PBEsol run on HgK2O2 (I4/mmm, no. 139), +1% strain along [110], no Poisson relaxation finished: avg. NN distance r_NN = 2.240 Å, shortest O nearest-neighbour distance = 1.981 Å, maximum first-shell bond length around oxygen = 1.981 Å
PBEsol run on GeSb2SeTe3, sheet, +3.6% uniaxial strain in its plane, at right angles to a shortest lattice vector, other dimensions held finished: avg. NN distance r_NN = 2.902 Å, thickness between the outermost atoms = 10.66 Å, shortest Se nearest-neighbour distance = 2.641 Å, maximum first-shell bond length around selenium = 2.725 Å
PBE run on GeSi2O6 (C2, no. 5), +1% biaxial strain in (001), no Poisson relaxation finished: avg. NN distance r_NN = 1.645 Å, shortest Ge nearest-neighbour distance = 1.753 Å, maximum first-shell bond length around germanium = 1.755 Å
PBEsol run on AlInAsP (Pmn21, no. 31), same cell size and shape as InGaAsP finished: avg. NN distance r_NN = 2.426 Å, ⟨d⟩ from the Al site to its 4 NNs = 2.438 Å
PBE+D3(BJ) run on GaIn3Se3S (P3m1, no. 156), +2.4% biaxial strain in (0001), no Poisson relaxation finished: avg. NN distance r_NN = 2.607 Å, shortest In nearest-neighbour distance = 2.569 Å, maximum first-shell bond length around indium = 2.805 Å
PBE run on MoReS4, sheet, +1.6% biaxial strain in its plane finished: avg. NN distance r_NN = 2.396 Å, thickness between the outermost atoms = 3.183 Å, shortest Re nearest-neighbour distance = 2.381 Å, maximum first-shell bond length around rhenium = 2.414 Å
PBEsol run on FeAlBi2O6 (R3, no. 146), +3% strain along [0001], no Poisson relaxation (remark: not the ground state) finished: avg. NN distance r_NN = 1.992 Å, shortest Bi nearest-neighbour distance = 2.278 Å, maximum first-shell bond length around bismuth = 2.500 Å
r2SCAN run on Cr2WTaP4 (Amm2, no. 38), +6.75% shear, axes [100] and [010] finished: avg. NN distance r_NN = 2.331 Å, shortest P nearest-neighbour distance = 2.296 Å, maximum first-shell bond length around phosphorus = 2.564 Å